First-principles data

Crystal, Symmetry, Case, experiment, Method, Remark, EA [eV]
trigonal potassium aluminum molybdate (KAlMo2O8), P-3m1, "(10-10) surface, film 4.9 angstroms in thickness", -, HSE06@PBE, -, 5.47
ZrTiO4, C2/m, "(100) surface, 10.1 Å film", -, PBE+U, -, 3.35
hexagonal InGaSe2, P6_3mc, "sheet, 1 ML", -, PBE+D3(BJ), doubtful, 4.24
rock-salt PbSe, Fm-3m, "(110) surface, 17.6 Å film", PbSe (Fm-3m): electron affinity 4.2 eV, DFT-LDA, -, 4.22
ZnSiN2, R3m, "(11-20) surface, 4.6 Å film", -, DFT (PBEsol), -, 4.56
rhombohedral MgZnO2 (10-10), R-3m, film 5.2 angstroms in thickness, -, DFT (PBEsol), -, 3.42
orthorhombic In3Al2As2Sb3 (100), Imm2, film 8.9 angstroms in thickness, -, PBE+D3(BJ), -, 3.99
monoclinic Cd4SSe3 (010), Cm, film 10.6 angstroms in thickness, -, DFT (PBEsol), -, 4.36